Calculated properties

Within rev-vdW-DF2, TiCoGe [Pnma] is found to have a DOS near EF (about ±0.4 eV) of 0.765 states/eV per atom.
A lead dopant on a bismuth site in Pt₅GaBi [P4/mmm, no. 123] (1/4 substitution) was studied in LDA, where its DOS near EF (about ±0.4 eV) equals 0.427 states/eV per atom.
Hf₂Mn₃Ga [R-3m, no. 166] was studied in SOGGA, where its DOS near EF (about ±0.4 eV) equals 1.104 states/eV per atom.
A silver dopant on a gold site in Mg₂YAu₂ [I4/mmm, no. 139] (1/10 substitution) was studied in PBEsol, where its DOS near EF (about ±0.4 eV) equals 0.532 states/eV per atom.
NbPdSi [Pnma, no. 62] was studied in r²SCAN, where its DOS near EF (about ±0.4 eV) equals 0.532 states/eV per atom.
Within PBEsol, a lead dopant on an aluminum site in PdAl₂ [Fm-3m, no. 225] (1/32 substitution) (remark: doubtful) is found to have a DOS near EF (about ±0.4 eV) of 0.332 states/eV per atom.
Ti₄N [Pm-3m, no. 221] was studied in optB88-vdW, where its DOS near EF (about ±0.4 eV) equals 1.016 states/eV per atom.
Au6InSb [Pmm2] was studied in LDA, where its DOS near EF (about ±0.4 eV) equals 0.272 states/eV per atom.